{"compound": "CH", "space_group": "R-3m", "method": "rev-vdW-DF2", "ΔEf [eV/atom]": -0.1}
{"compound": "rhombohedral BiCdO₃ (bismuth cadmium oxide)", "space_group": "R3", "method": "DFT (r2SCAN)", "ΔEf [eV/atom]": -1.2}
{"compound": "rhombohedral Ca₂SbI", "space_group": "R3m", "method": "rev-vdW-DF2", "ΔEf [eV/atom]": -1.3}
{"compound": "orthorhombic La₂RuN₃ (lanthanum ruthenium nitride)", "space_group": "Immm", "method": "r2SCAN+rVV10", "ΔEf [eV/atom]": -1.2}
{"compound": "monoclinic HgBe₄Te₅ (mercury beryllium telluride)", "space_group": "P2₁", "method": "HSEsol", "ΔEf [eV/atom]": -0.4}
{"compound": "PbPtSe3", "space_group": "R-3", "method": "r2SCAN+rVV10", "ΔEf [eV/atom]": -0.4}
{"compound": "orthorhombic Cs₂CuVTe₃S", "space_group": "Pbcm", "method": "DFT (r2SCAN)", "ΔEf [eV/atom]": -0.9}
{"compound": "MoGa5", "space_group": "I4/mcm", "method": "DFT (r2SCAN)", "ΔEf [eV/atom]": 0.0}